DFT results

HfO2(001) (monoclinic, clean surface), surface Hf atom (bonded to 5 O, and to O of the adsorbate; 0.9 Å below the adsorbate-free surface's top heavy atom) beside intact adsorbed hexafluoroacetylacetone (enol), 0.95 nm⁻² coverage by HSE06 ΔSCF on r2SCAN+rVV10 geometries (remark: its lab check passed, but had no case like this; the surface is metastable, as it has a lower form; its calibration, in a metal, may not carry over; at best metastable, as a reacted form is lower; a bond of the surface opens; less sure for a transition metal in a compound) → Hf 4f7/2 BE (vs. E_vac of the adsorbate-free surface, one-point calibration to experiment) 22.25 eV